CuPd9Sb2 (P4/mmm) by DFT (r2SCAN) → imaginary dielectric function ε2 (interband only) at 3 eV 13, imaginary dielectric function ε2 (interband only) at 5 eV 6.1
Pt2Rh4Hf2B (I4/mmm) by DFT (r2SCAN) → imaginary dielectric function ε2 (interband only) at 0.5 eV 29, imaginary dielectric function ε2 (interband only) at 0.75 eV 23, imaginary dielectric function ε2 (interband only) at 1 eV 18, imaginary dielectric function ε2 (interband only) at 1.25 eV 18, imaginary dielectric function ε2 (interband only) at 1.5 eV 29, imaginary dielectric function ε2 (interband only) at 2 eV 21
CuPd2Ta (Pmmn) by DFT (r2SCAN) → imaginary dielectric function ε2 (interband only) at 3 eV 19, imaginary dielectric function ε2 (interband only) at 5 eV 11
Cu2SrP4 (I4/mmm) by DFT (r2SCAN) → imaginary dielectric function ε2 (interband only) at 3 eV 9.3, imaginary dielectric function ε2 (interband only) at 5 eV 8.5
Sn4Zn4Ca3 (Immm) by DFT (r2SCAN) → imaginary dielectric function ε2 (interband only) at 3 eV 18, imaginary dielectric function ε2 (interband only) at 5 eV 5.2
NbAuSe2 (P63/mmc) by DFT (r2SCAN) → imaginary dielectric function ε2 (interband only) at 3 eV 11, imaginary dielectric function ε2 (interband only) at 5 eV 12
In7PtBa2 (P-4m2) by DFT (r2SCAN) → imaginary dielectric function ε2 (interband only) at 0.5 eV 71, imaginary dielectric function ε2 (interband only) at 0.75 eV 38, imaginary dielectric function ε2 (interband only) at 1 eV 22, imaginary dielectric function ε2 (interband only) at 1.25 eV 19, imaginary dielectric function ε2 (interband only) at 1.5 eV 30, imaginary dielectric function ε2 (interband only) at 2 eV 20
Rh2SiAs (Pmc21) by DFT (r2SCAN) → imaginary dielectric function ε2 (interband only) at 3 eV 15, imaginary dielectric function ε2 (interband only) at 5 eV 12
GaCuNb (Amm2) by DFT (r2SCAN) → imaginary dielectric function ε2 (interband only) at 3 eV 15, imaginary dielectric function ε2 (interband only) at 5 eV 12
GaCu6 (R-3) by DFT (r2SCAN) → imaginary dielectric function ε2 (interband only) at 0.5 eV 77, imaginary dielectric function ε2 (interband only) at 0.75 eV 28, imaginary dielectric function ε2 (interband only) at 1 eV 17, imaginary dielectric function ε2 (interband only) at 1.25 eV 11, imaginary dielectric function ε2 (interband only) at 1.5 eV 6.7, imaginary dielectric function ε2 (interband only) at 2 eV 5.6
Sn9Mg2Sr3 (Immm) by DFT (r2SCAN) → imaginary dielectric function ε2 (interband only) at 3 eV 15, imaginary dielectric function ε2 (interband only) at 5 eV 4.3
ZnNiGe (F-43m) by DFT (r2SCAN) → imaginary dielectric function ε2 (interband only) at 3 eV 17, imaginary dielectric function ε2 (interband only) at 5 eV 6.0
VTa3C2As2 (P3m1) by DFT (r2SCAN) → imaginary dielectric function ε2 (interband only) at 3 eV 15, imaginary dielectric function ε2 (interband only) at 5 eV 12
TaMgSr2O6 (Fm-3m) by DFT (r2SCAN) → imaginary dielectric function ε2 (interband only) at 3 eV 0.06, imaginary dielectric function ε2 (interband only) at 5 eV 0.08
Ta4GeP (P4/mcc) by DFT (r2SCAN) → imaginary dielectric function ε2 (interband only) at 0.5 eV 83, imaginary dielectric function ε2 (interband only) at 0.75 eV 51, imaginary dielectric function ε2 (interband only) at 1 eV 38, imaginary dielectric function ε2 (interband only) at 1.25 eV 31, imaginary dielectric function ε2 (interband only) at 1.5 eV 25, imaginary dielectric function ε2 (interband only) at 2 eV 22
Cu2PdMg (P4/mmm) by DFT (r2SCAN) → imaginary dielectric function ε2 (interband only) at 0.5 eV 48, imaginary dielectric function ε2 (interband only) at 0.75 eV 34, imaginary dielectric function ε2 (interband only) at 1 eV 31, imaginary dielectric function ε2 (interband only) at 1.25 eV 27, imaginary dielectric function ε2 (interband only) at 1.5 eV 25, imaginary dielectric function ε2 (interband only) at 2 eV 12